{"formula": "Ga2V6C", "sg": "I4/mmm", "case": "(101)-oriented surface, t_film = 17.6 Å", "xc": "r2SCAN+SOC", "remark": "doubtful: it includes the strain energy of another functional's geometry", "surface energy γ [J/m^2]": 2.46}
{"formula": "Au4Cu3Ga", "sg": "Fmmm", "xc": "DFT (r2SCAN)", "crystal density [g/cm³]": 14.53, "average nearest-neighbor distance [angstrom]": 2.683, "average distance from Ga to its 12 nearest neighbors [angstrom]": 2.808}